[ωB97X-D3(BJ)] intermediate of the gas-phase ligand exchange Ni(Me-amd)2 + SiH2Cl2 → Ni(Me-amd)Cl + SiH2ClN(C(CH3)(NCH3))(CH3), singlet, with both the old and the new bonds; Me-amd: N,N'-dimethylacetamidinate (remark: spin-contaminated): magnitude of the fragment spin population of reactant 1 = 0.03